PuS (R-3m), (10-11) surface, ending in half a plane of Pu over S / r²SCAN / direction-averaged surface stress (tensile positive): -0.1 N/m
(010)-oriented Sc<sub>2</sub>Nb<sub>3</sub>Si<sub>4</sub> surface (Pnma, #62), outermost layer Si, subsurface Sc / r²SCAN / direction-averaged surface stress (tensile positive): 1.3 N/m
Heusler Au2ZrIn (Fm-3m), (110) surface, ending in Au2ZrIn over Au2ZrIn / r²SCAN / direction-averaged surface stress (tensile positive): 2.8 N/m
PuGa6 (P4/nbm), (100) surface, ending in half a plane of PuGa2 over 2 Ga / r²SCAN / direction-averaged surface stress (tensile positive): 0.4 N/m
(10-14)-oriented NaNdSe<sub>2</sub> surface (R-3m, #166), outermost layer NaNdSe<sub>2</sub>, subsurface NaNdSe<sub>2</sub> / r2SCAN+rVV10 (remark: 4f levels left out) / direction-averaged surface stress (tensile positive): 0.6 N/m
(100)-oriented La<sub>5</sub>ZnTe<sub>4</sub> surface (I4/m, #87), outermost layer a half-occupied layer of LaZn, subsurface LaTe / r2SCAN+rVV10 / direction-averaged surface stress (tensile positive): 0.7 N/m
(101)-oriented CaAuAl surface (Pnma, #62), outermost layer CaAu, subsurface Ca / r²SCAN / direction-averaged surface stress (tensile positive): 0.7 N/m
osmium tetrabromide (OsBr<sub>4</sub>) (Pbca, #61), (011) slab, outermost layer Br, subsurface Br, OsBr<sub>3</sub> and OsBr<sub>3</sub> / r2SCAN+rVV10 / direction-averaged surface stress (tensile positive): 0.0 N/m